- AgInS2 (space group R-3m, no. 166): HSE energy of formation -0.47 eV/atom
- ThUHg6 (space group P4/mmm, no. 123): GGA-PBE energy of formation 0.00 eV/atom
- KCuS (space group Pnma): GGA-PBEsol energy of formation -0.72 eV/atom
- Cs3Br2Cl3 (space group P4/mmm, no. 123): r²SCAN energy of formation -1.70 eV/atom
- Ba5Ni5Bi (space group P-6m2, no. 187): r²SCAN energy of formation -0.15 eV/atom
- YB3C3 (space group Pm-3n, no. 223), no spin: GGA-PBE energy of formation -0.06 eV/atom
- KY(SO4)2 (space group C2): GGA-PBEsol energy of formation -2.18 eV/atom
- K3I3F10 (space group Cmmm, no. 65): GGA-PBE energy of formation -1.90 eV/atom
- RbYCl4 (space group P-1, no. 2): r²SCAN0 energy of formation -2.58 eV/atom
- ZrFeIr2Pt2 (space group I4/mmm): r²SCAN energy of formation -0.69 eV/atom
- NaRu2O4 (space group Pnma, no. 62): r²SCAN energy of formation -1.29 eV/atom
- KCrF4 (space group P4/mbm, no. 127): r²SCAN+U energy of formation -3.09 eV/atom
- PuPd3B2 (space group P6/mmm): GGA-PBE energy of formation -0.26 eV/atom
- K5Ni2O6 (space group Cm, no. 8): r²SCAN energy of formation -1.31 eV/atom
- LuCuW2O8 (space group P-1): r²SCAN energy of formation -2.44 eV/atom
- Ta4NiP (space group P4/nbm, no. 125), no spin: r²SCAN+rVV10 energy of formation -0.65 eV/atom
- YMn2Al3 (space group Cmmm): r²SCAN energy of formation -0.36 eV/atom
- Li2BaF4 (space group P2, no. 3): r²SCAN energy of formation -3.56 eV/atom
- Li3Sr3Ni4N4 (space group Immm, no. 71): r²SCAN energy of formation -0.57 eV/atom
- Ba2CdSb2 (space group Ibam, no. 72): r²SCAN energy of formation -1.08 eV/atom
- PbFCl-type NdSF: GGA-PBE energy of formation -2.99 eV/atom
- Sr2GaTaO6 (space group I4/m): HSE energy of formation -2.86 eV/atom
- Cu2SO4 (space group Fddd, no. 70): r²SCAN+D4 energy of formation -0.99 eV/atom; vs observed: formation enthalpy -179.6 kcal/mol (298 K)
- Fe3AlO6 (space group Pna21, no. 33): r²SCAN energy of formation -2.06 eV/atom
- RbMn3CrO8 (space group R-3m, no. 166): r²SCAN+rVV10 energy of formation -2.17 eV/atom
- Ag2NO3 (space group I-42m, no. 121): optB86b-vdW energy of formation -0.15 eV/atom
- LaCrN2 (space group P4/mmm, no. 123): GGA-PBE energy of formation -0.91 eV/atom
- NaZnGa (space group Imma, no. 74): r²SCAN energy of formation -0.10 eV/atom
- LiTi5Sn3 (space group Cmcm): GGA-PBE energy of formation -0.32 eV/atom
- perovskite Na2TiTeO6: r²SCANh energy of formation -2.12 eV/atom
- Ba2BiF (space group Cmcm, no. 63): r²SCAN energy of formation -2.32 eV/atom
- K2Te3 (space group Cmc21): r²SCAN+rVV10 energy of formation -0.85 eV/atom